DFT results

GGA-PBE predicts that hexagonal Co₃Ti₃Ge₂Si (space group P6̄2m, no. 189) (ε_biax = +0.5% in the (0001) plane) (remark: doubtful: the average over energy may be far from the value at the Fermi level itself, and can even change the other way) has a density of states within about 0.2 eV of the Fermi level of 0.860 states/eV per atom. GGA-PBE gives WC-type vanadium carbide (ε_biax = -1% in the (0001) plane) a density of states within about 0.2 eV of the Fermi level of 0.803 states/eV per atom, a mean Fermi velocity of 2.703 10⁵ m/s, a spin polarisation near the Fermi level of -13.15 % and a largest spin moment on one atom of 0.435 μB. revPBE predicts that hexagonal Zn₂Cd (space group P6/mmm, no. 191) has a density of states within about 0.2 eV of the Fermi level of 0.287 states/eV per atom, a shear modulus (Hill average) of 12.31 GPa, a Young's modulus (Hill average) of 34.61 GPa, an elastic constant C11 of 117.8 GPa, an elastic constant C12 of 48.02 GPa and an elastic constant C13 of 45.51 GPa. GGA-PBEsol gives rhombohedral ordered GaAs₀.₅Sb₀.₅ (space group R3m, no. 160) (constrained to the In₂AsSb lattice) (remark: doubtful) a density of states within about 0.2 eV of the Fermi level of 0.059 states/eV per atom. LDA gives tetragonal ordered W₀.₅Mo₀.₅O₃ (space group P4/mmm, no. 123) (at 7.5 GPa) a density of states within about 0.2 eV of the Fermi level of 0.079 states/eV per atom. AM05 predicts that orthorhombic AlGaNP (space group Pmm2, no. 25) (ε_biax = +2% in the (001) plane) (remark: doubtful) has a density of states within about 0.2 eV of the Fermi level of 0.022 states/eV per atom. r²SCAN predicts that WMoC2 (space group Pmm2) has a density of states within about 0.2 eV of the Fermi level of 0.171 states/eV per atom and a mean Fermi velocity of 5.252 10⁵ m/s. r²SCAN gives tetragonal ordered Cd₀.₅Hg₀.₅O (space group P4/mmm, no. 123) (ε_biax = +3% in the (001) plane) a density of states within about 0.2 eV of the Fermi level of 0.123 states/eV per atom. GGA-PBEsol gives monoclinic ordered Zr₀.₄Ti₀.₆N (space group C2/m, no. 12) (+3% uniaxial strain parallel to [001]) a density of states within about 0.2 eV of the Fermi level of 0.403 states/eV per atom, an energy relative to the unstrained cell of 10.30 meV/atom and a uniaxial stress, positive in tension of 10.79 GPa. LDA predicts that trigonal Ti₃S₂Se₄ (space group P3m1, no. 156) has a density of states within about 0.2 eV of the Fermi level of 0.295 states/eV per atom. r²SCAN gives Ag2CuAl (space group Pmm2) (on the lattice of Ag2CuSn) a density of states within about 0.2 eV of the Fermi level of 0.322 states/eV per atom. GGA-PBEsol predicts that an isolated sheet of SnTiSe₄ (remark: doubtful) has a density of states within about 0.2 eV of the Fermi level of 0.212 states/eV per atom.